* amorphous HfO2 with 6.7 OH per 100 Å² of surface, full inhibitor layer of trimethoxy(phenyl)silane (bound by SiPh(OMe)3 + H* → SiC8H11O2* + CH4O), 1.19 nm² surface unit cell, packing density 2.5 molecules/nm²: r2SCAN+rVV10 (remark: one patch of a glass that a learned potential made; sensitive to the site) mean interatomic distance of the Si-O bonds to the surface 1.60 Å, mean interatomic distance of the O-Hf bonds to the surface 2.44 Å, average Bader partial charge of the largest surface-bound fragment of a molecule 0.82 e, inhibitor-induced change in the dipole moment of the cell, relative to the uninhibited surface, positive if its positive end points away from the surface 0.41 e Å
* amorphous WO3 with 4.1 OH per nm² (a model of tungsten's native oxide), inhibitor layer of bis(dimethylamino)dimethylsilane (bound by SiMe2(NMe2)2 + 2 H* → SiC4H13N* + C2H7N), 1.46 nm² cell, 0.7 molecules per nm²: r2SCAN+rVV10 (remark: one patch of a glass that a learned potential made; the first product reacted further) mean interatomic distance of the Si-O bonds to the surface 1.61 Å, average Bader partial charge of the largest surface-bound fragment of a molecule 1.77 e, inhibitor-induced change in the dipole moment of the cell, relative to the uninhibited surface, positive if its positive end points away from the surface 1.03 e Å